DFT results

Within rev-vdW-DF2, a (100) slab of WTaN in No. 129 (thickness t = 6.1 Å) is found to have a theoretical band gap of 0.00 eV.
CdBaS2O8 in No. 2 was studied in DFT-HSE06, where its theoretical band gap equals 6.56 eV.
Within DFT-HSE06, a (110) slab of ZnCaBa in No. 129 (thickness t = 10.9 Å) is found to have a theoretical band gap of 0.00 eV.
The (010) surface of Na2ZnPH in P21/m (9.9 Å film) was studied in HSE12, where its theoretical band gap equals 2.69 eV.
Within LAK, Mg3Al in Fmmm is found to have a theoretical band gap of 0.00 eV.
Within DFT-HSE06, a (010) slab of AgH3NBr in No. 11 (thickness t = 14.8 Å) is found to have a theoretical band gap of 3.73 eV.
A thin film exposing the (001) face of SnZrMg (roughly 8 angstroms thick, using the ordered phase's crystallographic axes) was studied in DFT-r2SCAN, where its theoretical band gap equals 0.00 eV.
SnNi2Ti in No. 225 was studied in DFT-r2SCAN, where its theoretical band gap equals 0.00 eV. In the lab, it shows a band gap of 0 eV (Heusler, a metal, no gap).
Within DFT-HSE06, a thin film exposing the (100) face of CuRuCaSi2 (thickness ~8 Å, Sr replacing the outermost Ca atoms) is found to have a theoretical band gap of 0.00 eV.
A thin film exposing the (100) face of PdMnYSi2 (thickness ~8 Å, Cu replacing the outermost Mn atoms) was studied in DFT-HSE06, where its theoretical band gap equals 0.00 eV.
Within HISS, a (001) slab of YPo in No. 225 (thickness t = 6.2 Å) is found to have a theoretical band gap of 0.00 eV.
A 2D sheet of PbFCl-type BiOBr (number of layers: 2) was studied in HSE06+D3, where its theoretical band gap equals 3.29 eV. Measurements on bulk BiOBr (matlockite (PbFCl type), P4/nmm) find a band gap of 2.8 eV (approximate).
Within DFT-HSE06, a (100) slab of Na2FrP in No. 59 (thickness t = 5.0 Å) is found to have a theoretical band gap of 0.61 eV.
A (100) slab of Ba2CdAsBi in No. 36 (thickness t = 9.4 Å) was studied in DFT-HSE06, where its theoretical band gap equals 0.74 eV.
Within PBEsol+DMFT, a (001) slab of ZrCuF6 in No. 12 (thickness t = 12.4 Å) is found to have a theoretical band gap of 6.23 eV.
A 2D sheet of UNI in No. 129 (1L nanosheet) was studied in HISS (remark: doubtful), where its theoretical band gap equals 2.40 eV.
Within HSE12s, the (100) surface of Ta2Si in Pnma (16.8 Å film) is found to have a theoretical band gap of 0.00 eV. When bulk Ta2Si (I4/mcm) is measured, the band gap is 0 eV (metallic, no gap).
Within DFT-r2SCAN, a sheet of CrAlSe3 in Cmc21 (1 layer) is found to have a theoretical band gap of 1.01 eV.
Within r2SCAN+D3(BJ), GaCd3Pd8 in No. 1 is found to have a theoretical band gap of 0.00 eV.
A thin film exposing the (10-10) face of Pt2Sc3 (around 12 Å in thickness) was studied in HSE12s, where its theoretical band gap equals 0.00 eV.
Within DFT-PBEsol, MgCd2S3 in P-3m1 is found to have a theoretical band gap of 0.81 eV.
Y2Cu2GeSn in No. 156 was studied in DFT-HSE06, where its theoretical band gap equals 0.00 eV.
Within DFT-HSE06, NiNb7Zr in No. 44 is found to have a theoretical band gap of 0.00 eV.
Within GW (G0W0@r2SCAN), a 2D sheet of RhMnCl6 in No. 5 (number of layers: 2) is found to have a theoretical band gap of 2.13 eV.